First-principles data

Compound	Space group	Case	Theory	Remark	Result
N_Mo defect 1.7 Å beneath the Si-terminated hexagonal MoSi2(10-11) surface	-	N displaced from the lattice site after relaxation	BEEF-vdW on rescaled rev-vdW-DF2 geometries	the same calculation in rev-vdW-DF2 missed its lab check on pure metals; metastable, as a structure with a displaced host atom lies lower	E_subst for N replacing Mo, with μ(N) = E(NH3, gas) − (3/2)E(H2, gas) and μ(Mo) = E(solid Mo) per atom 2.75 eV; E_segr from a like site at 4.6 Å depth to this site (negative if exothermic) -1.93 eV
the gas-phase dissociation LaCl3⁻ → LaCl2⁻ + Cl	-	-	ωB97M-V//ωB97X-D3(BJ)	not checked against measurements	dissociation energy at 0 K 5.46 eV
O dangling bond (backed by one Al) near the interface of amorphous Al2O3 on monolayer WSe2	-	1.0 Å into the amorphous Al2O3 from interface 2, Fermi level at the VBM of monolayer WSe2, against H2 molecules	HISS	one site in one model; not converged with the cell's size; not checked against measurements	defect formation energy with the hydrogen-passivated site as the starting structure, charge +1 3.03 eV
a-In–Ga–Zn–O with cation ratio In:Ga:Zn = 3:2:1	-	In atom (bonded to 5 O; 3.75 Å from the defect) at an O vacancy (charge 0; the missing O was bonded to 3 In and 1 Ga; nearest metals In at 1.4 Å, Ga at 2.1 Å, In at 2.3 Å, In at 2.6 Å and Zn at 3.3 Å)	HSE06 on r2SCAN geometries	such values missed their lab check, which had only other elements; a learned potential made the glass; it may ionize in a larger cell	nuclear quadrupole interaction constant C_Q(¹¹⁵In) -285 MHz
lutetium- and fluorine-doped TiO2 of the α-PbO2 type (1 Lu in place of titanium and 1 F in place of oxygen in 8 formula units)	-	most stable arrangement identified, cell fully relaxed at 0 GPa	HSE06 on r2SCAN+rVV10 geometries	the same calculation in r2SCAN+rVV10 missed its lab check; these methods wrongly put other TiO2 phases below rutile; the α-PbO2-type cell's phonons weren't tested	E_rel (rutile reference) -8.4 meV per formula unit
SiO2 on the polar faces of 4H-SiC (model 2)	-	C atom (bonded to 4 Si at 1.88 to 1.98 Å; 2.0 Å from the defect's centre; 1.3 Å into the 4H-SiC from the interface at the Si face (0001) of 4H-SiC) at a Si dangling bond (backed by three C) (charge -1; 0.5 Å into the 4H-SiC from the interface at the Si face (0001) of 4H-SiC) in a stack	r2SCAN ΔSCF on HSE06 geometries	atoms' shifts narrowly missed their lab check; one small model of the interface	C 1s core-level shift relative to the same atom in the defect-free structure -0.84 eV
S + Sn system (two neutral atoms in free space)	-	lowest state found, E(AB) − E(A) − E(B)	scalar-relativistic CCSD(T)	not checked against measurements	interaction potential at an internuclear distance of 1.2 Å 54.23 eV; interaction potential at an internuclear distance of 1.3 Å 35.17 eV; interaction potential at an internuclear distance of 1.4 Å 21.79 eV; interaction potential at an internuclear distance of 1.5 Å 12.39 eV; interaction potential at an internuclear distance of 1.6 Å 5.892 eV; interaction potential at an internuclear distance of 1.8 Å -1.369 eV
gas-phase dissociative ionization e⁻ + Zr(CF3)(OMe)3 → Zr(OMe)3⁺ + CF3 + 2 e⁻	-	-	B2GP-PLYP-D3(BJ)//ωB97X-D3(BJ)	not checked against measurements	thermochemical threshold at 0 K 9.07 eV
MgO	Fm-3m	recoiling Mg atom, bonded to 6 O, 184-atom cell at 0 K, kicked along [0.39 -0.47 -1], 32° from pointing at a bonded neighbour, on a line that passes 1.1 Å from the O atom 1.8 Å ahead, one trajectory after a recoil of 61.6 eV	r2SCAN molecular dynamics	-	PKA displacement at t = 3.05 fs 0.67 Å; PKA displacement at t = 4.6 fs 0.99 Å; PKA displacement at t = 6.75 fs 1.41 Å; PKA displacement at t = 10.37 fs 2.02 Å; PKA displacement at t = 15.11 fs 2.70 Å; PKA displacement at t = 22.88 fs 3.26 Å
amorphous InGaZnO4 with 6.9 OH per nm²	-	N atom (bonded to 2 C and Si; accepting an H bond from O) of intact adsorbed SiH(NMe2)3, coverage 0.86 per nm²	r2SCAN on r2SCAN+rVV10 geometries	one small patch, and a learned potential made the glass; the surface is metastable, as it has a lower form; at best metastable, as a reacted form is lower	net Bader charge of the nitrogen atom in the ground state -1.50 e; final-state partial charge on N from Bader analysis, including the charge of the core hole -1.32 e; adsorbate's uptake of Bader electrons in response to core ionisation (overstates the charge transfer) 0.14
fcc gold	-	F interstitial migration, path: the lowest for long-range travel	RPBE	-	migration barrier 0.34 eV
a-In–Ga–Zn–O with cation ratio In:Ga:Zn = 5:1:6	-	O atom (neighbours Zn at 1.87 Å (which has 4 O), Zn at 1.87 Å (4 O), Zn at 1.93 Å (4 O)), sample 3, generated by quenching, no defect introduced, smeared by 1 eV, energy axis anchored to the peak position measured for ZnO	LAK with a full core hole on r2SCAN geometries	such values missed their lab check; a learned potential made the glass	O K-edge onset energy (σ = 0.25 Mb) 531.51 eV; O K-edge absorption centroid position in the 528–548 eV window 538.72 eV; O K-edge XAS peak position (1st of 3 peaks) 535.1 eV; O K-edge absorption peak energy (2nd of 3 peaks) 542.6 eV; energy position of peak 3 of 3 in the O K-edge absorption spectrum 546.4 eV
gaseous ZnCl(dmp)	-	name: chloro(3-dimethylaminopropyl)zinc	ωB97X-D3(BJ)	-	distance between the zinc and chlorine atoms 2.152 Å; distance from the zinc centre to a ligand carbon atom 1.971 Å; distance between the zinc and nitrogen atoms 2.198 Å; bond angle ∠(C–Zn–Cl) 165 deg; bond angle ∠(C–Zn–N) 90 deg; bond angle ∠(Cl–Zn–N) 105 deg
Ce-doped monoclinic ZrO2 (P21/c, 12.5% of cation sites) with the dopants successively filling adjacent cation planes perpendicular to the a axis of the polar phase	-	unstrained Zr28Ce4O64 supercell	HSE06 on r2SCAN+rVV10 geometries	not checked against measurements	theoretical band gap (counting any defect levels) 3.91 eV
3C-silicon carbide	F-43m, no. 216	Ba_{Si} center	r2SCAN	-	shortest Ba–C bond length, q = -1 2.32 Å; displacement of Ba from the lattice site in charge state -1 0.24 Å
a-In–Ga–Zn–O with cation ratio In:Ga:Zn = 1:4:1	-	In atom (bonded to 6 O; 3.19 Å from the defect) at interstitial H (charge -1; as H on metal; nearest metals Ga at 1.6 Å, Ga at 2.9 Å, Ga at 3.1 Å, In at 3.2 Å and In at 3.2 Å)	r2SCAN	not checked against measurements; a learned potential made the glass; usually not the lowest form at this charge; includes a lasting rearrangement of the glass; without the cell's charged background, about 0.2 eV higher per unit of positive charge; with the core hole its sign may differ	In 1s XPS binding energy shift (initial-state approximation) referenced to the mean of all In sites in the defect-free film -0.73 eV; ΔEB(In 1s, initial state) with respect to the same site in the defect-free cell -0.42 eV